Formula, Symmetry, System, Method, Remark, Result
Ca3P4Sr2, "P2_1/c, monoclinic", electrons, r2SCAN+SOC, "The undoped crystal's own electrons and holes change the coefficient by 10 μV/K or more up to 10¹⁸ per cm³ at 900 K, and the second set's often at heavier doping and lower temperature too. Those values hang on the gap, and on giving electrons and holes the same relaxation time. r2SCAN usually makes a gap too narrow. HSE06 gives these bands a gap of 1.53 eV", "S (600 K, doping 1e+18 cm⁻³) -760 μV K⁻¹; S (600 K, doping 1e+19 cm⁻³) -562 μV K⁻¹; S (600 K, doping 1e+20 cm⁻³) -363 μV K⁻¹; S (600 K, doping 1e+21 cm⁻³) -160 μV K⁻¹"
BiFS2Sr, "P4/nmm, tetragonal", electrons, r2SCAN+SOC, "The undoped crystal's own electrons and holes change the coefficient by 10 μV/K or more up to 10¹⁸ per cm³ at 600 K and up to 10¹⁹ at 900 K, and the second set's often at heavier doping and lower temperature too. Those values hang on the gap, and on giving electrons and holes the same relaxation time. r2SCAN usually makes a gap too narrow. HSE06 gives these bands a gap of 0.70 eV", "S (600 K, doping 1e+18 cm⁻³) -362 μV K⁻¹; S (600 K, doping 1e+19 cm⁻³) -335 μV K⁻¹; S (600 K, doping 1e+20 cm⁻³) -145 μV K⁻¹; S (600 K, doping 1e+21 cm⁻³) -39 μV K⁻¹"
zirconium oxydifluoride (ZrOF2), "Pca2_1, orthorhombic", holes, r2SCAN+SOC, -, "S (600 K, doping 1e+18 cm⁻³) 745 μV K⁻¹; S (600 K, doping 1e+19 cm⁻³) 547 μV K⁻¹; S (600 K, doping 1e+20 cm⁻³) 350 μV K⁻¹; S (600 K, doping 1e+21 cm⁻³) 166 μV K⁻¹"
CsIO3, R3m, holes, r2SCAN+SOC, -, "S (600 K, doping 1e+18 cm⁻³) 618 μV K⁻¹; S (600 K, doping 1e+19 cm⁻³) 421 μV K⁻¹; S (600 K, doping 1e+20 cm⁻³) 231 μV K⁻¹; S (600 K, doping 1e+21 cm⁻³) 90 μV K⁻¹"
SSe2Sr3, "P-3m1, trigonal", electrons, HSE06+SOC, -, "S (600 K, doping 1e+18 cm⁻³) -579 μV K⁻¹; S (600 K, doping 1e+19 cm⁻³) -382 μV K⁻¹; S (600 K, doping 1e+20 cm⁻³) -193 μV K⁻¹; S (600 K, doping 1e+21 cm⁻³) -58 μV K⁻¹"
O5SeW, "Cc, monoclinic", electrons, HSE06+SOC, -, "S (600 K, doping 1e+18 cm⁻³) -796 μV K⁻¹; S (600 K, doping 1e+19 cm⁻³) -597 μV K⁻¹; S (600 K, doping 1e+20 cm⁻³) -398 μV K⁻¹; S (600 K, doping 1e+21 cm⁻³) -195 μV K⁻¹"
Ag2MgSiTe4, "I-42m, tetragonal", electrons, HSE06+SOC, -, "S (600 K, doping 1e+18 cm⁻³) -446 μV K⁻¹; S (600 K, doping 1e+19 cm⁻³) -270 μV K⁻¹; S (600 K, doping 1e+20 cm⁻³) -150 μV K⁻¹; S (600 K, doping 1e+21 cm⁻³) -66 μV K⁻¹"
ordered BaSr1.5Ca0.5MgSi2O8, "Pm, monoclinic", electrons, r2SCAN+SOC, -, "S (600 K, doping 1e+18 cm⁻³) -477 μV K⁻¹; S (600 K, doping 1e+19 cm⁻³) -282 μV K⁻¹; S (600 K, doping 1e+20 cm⁻³) -113 μV K⁻¹"
RbClO4, Pnma, holes, HSE06+SOC, "The holes are so heavy that they may hop rather than move in bands, which the calculation assumes", "S (600 K, doping 1e+18 cm⁻³) 905 μV K⁻¹; S (600 K, doping 1e+19 cm⁻³) 706 μV K⁻¹; S (600 K, doping 1e+20 cm⁻³) 508 μV K⁻¹; S (600 K, doping 1e+21 cm⁻³) 310 μV K⁻¹"
Ba2O5Sc2, "Pbam, orthorhombic", holes, HSE06+SOC, -, "S (600 K, doping 1e+18 cm⁻³) 781 μV K⁻¹; S (600 K, doping 1e+19 cm⁻³) 583 μV K⁻¹; S (600 K, doping 1e+20 cm⁻³) 384 μV K⁻¹; S (600 K, doping 1e+21 cm⁻³) 185 μV K⁻¹"
AgHg2InS4, I-42m, electrons, HSE06+SOC, -, "S (600 K, doping 1e+18 cm⁻³) -306 μV K⁻¹; S (600 K, doping 1e+19 cm⁻³) -135 μV K⁻¹; S (600 K, doping 1e+20 cm⁻³) -44 μV K⁻¹"
Ag2MgP2S6, C2/c, holes, HSE06+SOC, -, "S (600 K, doping 1e+18 cm⁻³) 715 μV K⁻¹; S (600 K, doping 1e+19 cm⁻³) 517 μV K⁻¹; S (600 K, doping 1e+20 cm⁻³) 323 μV K⁻¹; S (600 K, doping 1e+21 cm⁻³) 150 μV K⁻¹"
Ag3PTe4, "Pmn2_1, orthorhombic", holes, HSE06+SOC, -, "S (600 K, doping 1e+18 cm⁻³) 450 μV K⁻¹; S (600 K, doping 1e+19 cm⁻³) 277 μV K⁻¹; S (600 K, doping 1e+20 cm⁻³) 125 μV K⁻¹; S (600 K, doping 1e+21 cm⁻³) 75 μV K⁻¹"
thallium bismuth disulfide (TlBiS2), "R-3m, rhombohedral", electrons, r2SCAN+SOC, "The undoped crystal's own electrons and holes change the coefficient by 10 μV/K or more up to 10¹⁹ per cm³ at 600 K and up to 10¹⁹ at 900 K, and the second set's often at heavier doping and lower temperature too. Those values hang on the gap, and on giving electrons and holes the same relaxation time. r2SCAN usually makes a gap too narrow. HSE06 gives these bands a gap of 0.27 eV", "S (600 K, doping 1e+18 cm⁻³) -124 μV K⁻¹; S (600 K, doping 1e+19 cm⁻³) -212 μV K⁻¹; S (600 K, doping 1e+20 cm⁻³) -125 μV K⁻¹"
Ag2MgSe4Sn, "I-42m, tetragonal", electrons, HSE06+SOC, -, "S (600 K, doping 1e+18 cm⁻³) -340 μV K⁻¹; S (600 K, doping 1e+19 cm⁻³) -161 μV K⁻¹; S (600 K, doping 1e+20 cm⁻³) -54 μV K⁻¹"
PdGa, P213, holes, r2SCAN+SOC, "The undoped crystal's own electrons and holes change the coefficient by 10 μV/K or more up to 10²¹ per cm³ at 300 K, up to 10²¹ at 600 K and up to 10²¹ at 900 K, and the second set's often at heavier doping and lower temperature too. Those values hang on the overlap, and on giving electrons and holes the same relaxation time. HSE06 gives these bands no gap", "S (600 K, doping 1e+18 cm⁻³) 16 μV K⁻¹; S (600 K, doping 1e+19 cm⁻³) 16 μV K⁻¹; S (600 K, doping 1e+20 cm⁻³) 16 μV K⁻¹; S (600 K, doping 1e+21 cm⁻³) 17 μV K⁻¹"
AlBCu2Se4, "I-4, tetragonal", electrons, r2SCAN+SOC, -, "S (600 K, doping 1e+18 cm⁻³) -488 μV K⁻¹; S (600 K, doping 1e+19 cm⁻³) -312 μV K⁻¹; S (600 K, doping 1e+20 cm⁻³) -198 μV K⁻¹; S (600 K, doping 1e+21 cm⁻³) -104 μV K⁻¹"
layered lithium niobite, -, electrons, HSE06+SOC, -, "S (600 K, doping 1e+18 cm⁻³) -786 μV K⁻¹; S (600 K, doping 1e+19 cm⁻³) -588 μV K⁻¹; S (600 K, doping 1e+20 cm⁻³) -393 μV K⁻¹; S (600 K, doping 1e+21 cm⁻³) -211 μV K⁻¹"
zinc monoxide (ZnO), "P6_3mc, hexagonal", electrons, r2SCAN+SOC, -, "S (600 K, doping 1e+18 cm⁻³) -375 μV K⁻¹; S (600 K, doping 1e+19 cm⁻³) -189 μV K⁻¹; S (600 K, doping 1e+20 cm⁻³) -60 μV K⁻¹"
Ca2AlTaO6, P21/c, electrons, HSE06+SOC, -, "S (600 K, doping 1e+18 cm⁻³) -699 μV K⁻¹; S (600 K, doping 1e+19 cm⁻³) -502 μV K⁻¹; S (600 K, doping 1e+20 cm⁻³) -309 μV K⁻¹; S (600 K, doping 1e+21 cm⁻³) -144 μV K⁻¹"
CuLiO, "I4/mmm, tetragonal", holes, HSE06+SOC, -, "S (600 K, doping 1e+18 cm⁻³) 679 μV K⁻¹; S (600 K, doping 1e+19 cm⁻³) 481 μV K⁻¹; S (600 K, doping 1e+20 cm⁻³) 287 μV K⁻¹; S (600 K, doping 1e+21 cm⁻³) 113 μV K⁻¹"
As2PtRb2, "Cmcm, orthorhombic", holes, HSE06+SOC, -, "S (600 K, doping 1e+18 cm⁻³) 684 μV K⁻¹; S (600 K, doping 1e+19 cm⁻³) 485 μV K⁻¹; S (600 K, doping 1e+20 cm⁻³) 285 μV K⁻¹; S (600 K, doping 1e+21 cm⁻³) 70 μV K⁻¹"
C10H14CuIS2, C2/m, electrons, r2SCAN+SOC, -, "S (600 K, doping 1e+18 cm⁻³) -714 μV K⁻¹; S (600 K, doping 1e+19 cm⁻³) -515 μV K⁻¹; S (600 K, doping 1e+20 cm⁻³) -317 μV K⁻¹; S (600 K, doping 1e+21 cm⁻³) -115 μV K⁻¹"
magnesium metaniobate (MgNb2O6), "C2/m, monoclinic", holes, r2SCAN+SOC, -, "S (600 K, doping 1e+18 cm⁻³) 832 μV K⁻¹; S (600 K, doping 1e+19 cm⁻³) 634 μV K⁻¹; S (600 K, doping 1e+20 cm⁻³) 436 μV K⁻¹; S (600 K, doping 1e+21 cm⁻³) 240 μV K⁻¹"